Simulation summary

| Crystal | Case | Theory | Remark | Result |
|---|---|---|---|---|
| bare (110) face of tungsten | reaction C8H20NSi* → CH2* + C7H18NSi* at a full inhibitor layer of butyl(dimethylamino)dimethylsilane (bound by SiMe2(nBu)(NMe2) → SiC8H20N* + ½ H2; 2.0 per nm²), A = 1.48 nm² per cell | transition-state theory on optB88-vdW//r2SCAN+rVV10 | r2SCAN+rVV10 missed its lab check on layers' densities and losses; with estimated vibrations | Arrhenius activation energy of the forward reaction (250 °C) 0.22 eV; log10 of the rate constant of the forward reaction in s⁻¹ (250 °C) 10.6; log10 of the forward rate per site in s⁻¹, ignoring the reverse reaction (250 °C) 10.6 |
| bare TiN(100) | reaction [C5HF6O2]* + Mo(CO)6 → [C5HF6O2]Mo(CO)5* + CO at a full inhibitor layer of hexafluoroacetylacetone (enol) (bound by Hhfac → C5HO2F6* + ½ H2; 2.8 per nm²), 1.78 nm² cell | r2SCAN+rVV10 | not checked against measurements; from a constrained structure, not a true saddle; its electronic state is in doubt | activation barrier (from the adsorbed state) 4.58 eV |
| dried non-crystalline SiO₂ featuring exposed, strained Si sites and free OH groups at an areal density of 1.4 nm⁻² | reaction Ru(EtCp)2 → RuC14H17* + H* (Ru(EtCp)2 = bis(ethylcyclopentadienyl)ruthenium) at a full inhibitor layer of butanethiol (bound by BuSH → C4H9S* + H*; 0.7 per nm²), 1.45 nm² surface unit cell, gas-phase pressure of 10 Pa | transition-state theory on rev-vdW-DF2//r2SCAN+rVV10 | not checked against measurements; from a constrained structure, not a true saddle; one patch of a glass that a learned potential made; the slab has a lower form; with estimated vibrations | Arrhenius activation energy of the reaction from the adsorbed state (250 °C) 1.90 eV; log10 of the rate constant of the reaction from the adsorbed state in s⁻¹ (250 °C) -7.2; log10 of the reverse rate constant in s⁻¹ (250 °C) 4.1; log10 of the forward rate per site in s⁻¹, ignoring the reverse reaction (250 °C) -14.5 |
| bare (0001) face of cobalt | reaction C6H9* + H2 → hexyne + H* at a full inhibitor layer of 3-hexyne (bound by hexyne → C6H9* + ½ H2; 3.4 per nm²), A = 1.47 nm² per cell | r2SCAN+rVV10 | - | H-C distance at the transition state (a bond that the reaction forms) 1.62 Å; H-H distance at the transition state (a bond that the reaction breaks) 2.44 Å; C-Co distance at the transition state (a bond that the reaction breaks, shortest of 7) 1.96 Å; C-Co distance at the transition state (a bond that the reaction breaks, longest of 7) 2.18 Å; lower bound on the transition state's imaginary frequency 994 cm-1; zero-point correction to the transition-state energy (relative to the separated reactants) 0.10 eV |